Computed values

Compound & Case & Method & Remark & lg(k/s⁻¹), adsorbed state → TS, at 300 °C & lg(k/s⁻¹), adsorbed state → TS, at 400 °C \\
\hline
α-cristobalite SiO₂(101) with single silanols (one OH per surface Si) at 4.9 per nm² & reaction O-Mn(iPr-amd)* + NH3 → O-Mn(NH2)* + HiPr-amd (co-reactant's ligand exchange; following O-H* + Mn(iPr-amd)2 → O-Mn(iPr-amd)* + HiPr-amd; the grafted Mn is bonded to one O and one OH of the surface; iPr-amd = N,N'-diisopropylacetamidinato), 1.63 nm² supercell & transition-state theory on rev-vdW-DF2//r²SCAN+rVV10 & r2SCAN+rVV10 missed its lab check on barriers; a barrierless path may exist & 5.8 & 6.8 \\